{"formula": "orthorhombic MgTi₂O₅", "sg": "Cmc2₁", "xc": "revPBE", "remark": "doubtful: it includes the strain energy of another functional's geometry", "structural energy difference relative to the Cmcm form [meV per atom]": 22.01}
{"formula": "rock salt SnTe", "xc": "DFT-r2SCAN", "remark": "doubtful: it includes the strain energy of another functional's geometry", "structural energy difference relative to the Cmcm form [meV per atom]": -31.04}
{"formula": "cubic CaTiO₃", "case": "initial space group Cmmm", "xc": "DFT-PBEsol", "remark": "doubtful: it includes the strain energy of another functional's geometry", "structural energy difference relative to the Cmcm form [meV per atom]": 58.50}
{"formula": "orthorhombic SnSe", "sg": "Pnma", "xc": "DFT (LDA)", "structural energy difference relative to the Cmcm form [meV per atom]": -0.92}